We ran r2SCAN+U on monoclinic CoMgSr3O6 (C2/c) and found that its mean Bader charge on strontium atoms is 1.58 e, its mean Bader charge on magnesium atoms is 1.74 e, its mean Bader charge on cobalt atoms is 1.60 e and its mean Bader charge on oxygen atoms is -1.35 e. When orthorhombic Al3Ru2Ni (Cmmm) is calculated with r2SCAN, the Bader volume averaged over Ni sites is 15.7 Å³, the Bader volume averaged over Ru sites is 22.8 Å³ and the Bader volume averaged over Al sites is 5.1 Å³.